{"formula": "Fe4RhPt", "sg": "F-43m, No. 216", "case": "neutral Rh vacancy, vs. pure elements, 24 atoms/cell", "xc": "revTPSS", "remark": "doubtful: it includes the strain energy of another functional's geometry", "defect formation enthalpy ΔHf [eV]": 3.07}
{"formula": "Ga5AlAs2Sb4", "sg": "Pmm2, No. 25", "case": "neutral Cu at an interstitial site, vs. pure elements, 24 atoms/cell", "xc": "r²SCAN+D3(BJ)", "remark": "doubtful", "defect formation enthalpy ΔHf [eV]": 1.79}